CoNi3Ta2 (R-3m, rhombohedral) by PBEsol+SOC (remark: doubtful: it includes the strain energy of another functional's geometry) => energy of mixing from TaCo2 and TaNi2 in the Fd-3m structure -10.31 meV/atom
ClHOTh (R-3m, rhombohedral) by rVV10 => elastic constant C13 15.98 GPa, elastic constant C33 47.99 GPa, elastic constant C44 13.27 GPa, Poisson's ratio (Hill average) 0.247
zinc-blende CdS, +1% uniaxial strain along [001] by LAK => energy relative to the unstrained cell 0.158 meV/atom, uniaxial stress, positive in tension 0.242 GPa
SnGe4C (I-4m2), at 3 GPa by DFT-LDA => density of states within about 0.2 eV of the Fermi level 0.150 states/eV per atom